First-principles data

With r²SCAN+SOC, we obtain for C<sub>20</sub>H<sub>16</sub>Cl<sub>6</sub>N<sub>4</sub>O<sub>4</sub> (P-1, #2) a r2SCAN-calculated gap including spin-orbit effects of 0.86 eV.
With r²SCAN+rVV10, we obtain for Bi<sub>2</sub>GaS<sub>4</sub>Cl (C2/m, #12) an electron effective mass parallel to the layers of 0.30 mₑ, an electron effective mass m<sub>n</sub>* (density of states) of 0.56 mₑ, a N<sub>C</sub> (300 K) of 1e+19 cm^-3, a splitting between the lowest and second-lowest conduction bands of 1.06 eV, a valence-band hole effective mass of 0.85 mₑ and an intralayer hole effective mass of 0.61 mₑ.
With r2SCAN meta-GGA, we obtain for Ir-193 Moessbauer spectrometry of SrCa<sub>4</sub>Ir (Immm, #71) an Ir IS vs. Ir metal of 1.72 mm/s.
With r2SCAN meta-GGA, we obtain for Ca<sub>3</sub>C<sub>3</sub>Se (P-6m2, #187) an atomic volume of 19.0 Å³ per atom.